First-principles data

Formula & Symmetry & Case & Theory & Remark & Result \\
\hline
SrRhCoO$_{6}$ & P312, trigonal & neutral Rh interstitial, 27-atom host supercell, chemical potentials taken from the elemental phases & SCAN & doubtful: it includes the strain energy of another functional's geometry & defect formation energy -2.34 eV \\
TiGa$_{2}$F$_{8}$ & C2/m, monoclinic & - & DFT-PBEsol & - & theoretical width of the largest electronic gap close to E$_{F}$ 2.149 eV; theoretical occupied-unoccupied gap 2.149 eV \\
Ti$_{7}$FeCo$_{5}$ & Cm, monoclinic & - & SevenNet-0 (machine-learned potential) & - & formation energy from the elements -0.39 eV/atom \\
Fe$_{7}$Co$_{2}$Al$_{3}$ & Immm, orthorhombic & - & EAM (force field) & - & shear modulus (VRH average) 70.27 GPa; E$_{VRH}$ 180.5 GPa; highest Γ-point phonon frequency of the simulation cell 345.6 cm⁻¹; ΔE$_{mix}$ vs. Fm$\bar{3}$m Fe$_{3}$Al and Fm$\bar{3}$m Co$_{3}$Al 12.28 meV atom⁻¹; Hill-averaged Poisson ratio 0.284; speed of sound (longitudinal, polycrystalline) 5.950 km s⁻¹ \\
WMoSSe$_{3}$ & Pm, monoclinic & nanosheet, 1-layer-thick film & r2SCAN+D3(BJ) & doubtful & conduction band minimum below the vacuum level 4.10 eV \\
WPt$_{2}$ & - & (010)-oriented film, approx. thickness 8 Å, Ir instead of the outermost Pt & DFT-HSE06 & - & work function 4.97 eV \\
(100) CoIn$_{2}$ surface & Fddd, orthorhombic & film 6.4 angstroms in thickness & DFT-r2SCAN & - & work function 4.02 eV \\
HfZrTi$_{2}$As$_{2}$ & I4mm, tetragonal & neutral Ti-on-Zr antisite, 30-atom host supercell, chemical potentials taken from the elemental phases & SOGGA11 & doubtful: it includes the strain energy of another functional's geometry & defect formation energy 0.40 eV \\
Sc$_{2}$Pd$_{2}$Ag & P4/mbm, tetragonal & Zn atom occupying a Pd lattice site, 1 out of 12 & rMS-RPBEl & doubtful: it includes the strain energy of another functional's geometry & ΔE$_{sub}$ 1.01 eV \\
Ti$_{3}$Cu$_{3}$S$_{8}$ & R$\bar{3}$m, rhombohedral & - & HISS+SOC & - & V/N 17.7 Å³ per atom \\
(101) Rh$_{5}$Pt$_{2}$ surface & I4/mmm, tetragonal & film 8.0 angstroms in thickness & SevenNet-0 (machine-learned potential) & - & surface energy γ 1.95 J/m² \\
(100) BaLaSi$_{2}$ surface & Cmcm, orthorhombic & film 11.4 angstroms in thickness & r2SCAN+rVV10 & doubtful: it includes the strain energy of another functional's geometry & surface energy γ 1.10 J/m² \\